* AlSiO3 (space group P-31m): TASK harmonic average of the effective mass of holes over crystal directions 0.886 m_e
* PbSnSSe (space group Pmm2): rVV10 (remark: doubtful) harmonic average of the effective mass of holes over crystal directions 0.226 m_e
* Ag₃LaGa₂O₆ (space group C2/m), [100] axis strained uniaxially by +2%: GGA-PBEsol harmonic average of the effective mass of holes over crystal directions 1.414 m_e, elastic strain energy 2.356 meV/atom, σ (uniaxial, tension positive) 2.736 GPa
* Al₂SSeTe (space group P1), ordered P1 structure with 62% unlike-atom pairs: GGA-PBEsol (remark: doubtful: it relaxed to a cell whose proportions differ from the given one's by over 8%) harmonic average of the effective mass of holes over crystal directions 0.901 m_e, Voigt–Reuss–Hill shear modulus 18.14 GPa, E_Hill 45.13 GPa, maximum zone-centre phonon frequency ω_max of the modelled cell 420.7 cm^-1, median photon energy hν for optical transitions 5.040 eV, energy relative to the ordered Cm structure -11.02 meV/atom
* ZrS₂ (zirconium disulfide) (space group P6₃mc), biaxially strained by -1% in the (0001) plane: LDA harmonic average of the effective mass of holes over crystal directions 0.352 m_e
* Li2SrGeSe4 (space group I-42m), at 1.5 GPa: r²SCAN harmonic average of the effective mass of holes over crystal directions 0.627 m_e, median photon energy hν for optical transitions 5.969 eV
* InB2N3 (space group P63/m): r2SCAN+SOC harmonic average of the effective mass of holes over crystal directions 1.662 m_e
* In2ZrCl6 (space group R-3): rev-vdW-DF2 harmonic average of the effective mass of holes over crystal directions 0.930 m_e
* Ag₂CdSiSTe₃ (space group Cm): r²SCAN harmonic average of the effective mass of holes over crystal directions 0.533 m_e
* AuPF6 (space group F-43m): GGA-PBEsol (remark: doubtful) harmonic average of the effective mass of holes over crystal directions 3.342 m_e
* C4H3F2N (space group Pbca): rVV10 (remark: doubtful) harmonic average of the effective mass of holes over crystal directions 2.869 m_e
* InMnGaCl₆ (space group P312): GGA-PBEsol harmonic average of the effective mass of holes over crystal directions 0.941 m_e, largest single-site spin moment (m_max) 4.382 μB, MCA energy (positive for easy-axis anisotropy) 0.006 meV/atom, magnetocrystalline anisotropy energy per unit volume (positive values favor an easy axis) 0.034 MJ/m³, local orbital moment on the most magnetic species 0.004 μB
* C₇H₅Cl₂NO₂ (space group P1̄), lattice parameters set to C₇H₅Br₂NO₂ values: HSE06+D3(BJ) (remark: doubtful) harmonic average of the effective mass of holes over crystal directions 3.760 m_e
* Be₂GeSiAs₄ (space group Ama2): AK13 harmonic average of the effective mass of holes over crystal directions 0.273 m_e
* KLiCdO₂ (space group C2/m): HSE (remark: doubtful) harmonic average of the effective mass of holes over crystal directions 2.081 m_e
* Sr2AlNbO6 (space group Fm-3m), +1.5% biaxial strain in the (111) plane: HSE (remark: doubtful: the result may have an error that comes from the set-up or the analysis) harmonic average of the effective mass of holes over crystal directions 1.208 m_e
* IrAuS₄ (space group P2/m), under biaxial strain of +2.25% in the (001) plane, other dimensions fixed: TASK (remark: doubtful) harmonic average of the effective mass of holes over crystal directions 0.814 m_e
* C₂₈H₁₂F₄N₄O₂S₂ (space group P1̄), at p = 4 GPa: rVV10 (remark: doubtful: the gap is so narrow that the bands may be inverted) harmonic average of the effective mass of holes over crystal directions 0.787 m_e
* MgPbP₂ (space group I4̄2d): r²SCAN harmonic average of the effective mass of holes over crystal directions 0.214 m_e, median photon energy hν for optical transitions 3.175 eV
* CI₃F₃Ge (space group C2/m): HSEsol (remark: doubtful) harmonic average of the effective mass of holes over crystal directions 1.737 m_e
* Ca₂SnSiP₄ (space group I4̄): GGA-PBEsol harmonic average of the effective mass of holes over crystal directions 0.429 m_e
* Mg3MoN4 (space group Pmn21), +0.75% biaxial strain in the (010) plane: r²SCAN (remark: doubtful: the result may have an error that comes from the set-up or the analysis) harmonic average of the effective mass of holes over crystal directions 1.711 m_e
* carbon dioxide-I: LDA (remark: doubtful) harmonic average of the effective mass of holes over crystal directions 5.186 m_e
* KAg₂AuS₂ (space group C2/c): GGA-PBEsol harmonic average of the effective mass of holes over crystal directions 0.471 m_e